Calculated properties

When a Si vacancy near the interface of coherently strained Si0.5Ge0.5 on a Si(001) substrate (z = 0.7 Å into Si0.5Ge0.5, with z = 0 at interface 1, site surrounded by 2 Ge and 2 Si nearest neighbours) is calculated with HISS (remark: one site in one model; shallow levels aren't counted), the stable charge state q at EF = EV (Si0.5Ge0.5) is 0.00 e and the equilibrium charge state with EF at the conduction band edge of Si0.5Ge0.5 is -2 e. When a Ge dangling bond (backed by two Si and one Ge) near the interface of SiO2 on relaxed Si0.5Ge0.5(001) (0.9 Å into the Si0.5Ge0.5 from interface 1) is calculated with HISS (remark: one site in one model; shallow levels aren't counted), the stable charge state q at EF = EV (Si0.5Ge0.5) is 0.00 e and the equilibrium charge state with EF at the conduction band edge of Si0.5Ge0.5 is -1 e.